Computed values

We ran r2SCAN on ordered Ba<sub>0.75</sub>Sr<sub>0.25</sub>S (Pm-3m, no. 221) and found that its mixing energy relative to SrS and BaS in the Fm-3m structure is 26.58 meV/atom.